Computed values

Calculations on Sr2NiZnN (P4/mmm) with MACE-MPA-0 (machine-learned potential) yield an elastic tensor component C44 of 22.22 GPa, a Poisson's ratio ν_H in the Hill approximation of 0.276, a polycrystalline longitudinal sound velocity of 4.094 km s⁻¹, a polycrystalline transverse sound velocity of 2.279 km s⁻¹ and a Debye temperature from elastic constants of 271.3 K. With PET-OMAD-S (machine-learned potential), we obtain for Hg5Se4Te2Zn (P3m1) an elastic tensor component C44 of 11.86 GPa, a Poisson's ratio ν_H in the Hill approximation of 0.371, a polycrystalline longitudinal sound velocity of 2.898 km s⁻¹, a polycrystalline transverse sound velocity of 1.313 km s⁻¹ and a Debye temperature from elastic constants of 142.5 K. Calculations on AgGaMn2Se4 (I-42m) with DFT-PBEsol (remark: not the ground state) yield an elastic tensor component C44 of 19.16 GPa, a highest spin moment of any atom of 4.277 Bohr magnetons, a Poisson's ratio ν_H in the Hill approximation of 0.385, a polycrystalline longitudinal sound velocity of 3.898 km s⁻¹, a polycrystalline transverse sound velocity of 1.688 km s⁻¹ and a Debye temperature from elastic constants of 196.2 K. With PET-OMat-S (machine-learned potential), we obtain for Cd2MgSSe2 (P3m1) an elastic tensor component C44 of 31.19 GPa, a Poisson's ratio ν_H in the Hill approximation of 0.281, a polycrystalline longitudinal sound velocity of 4.379 km s⁻¹, a polycrystalline transverse sound velocity of 2.416 km s⁻¹ and a Debye temperature from elastic constants of 286.9 K.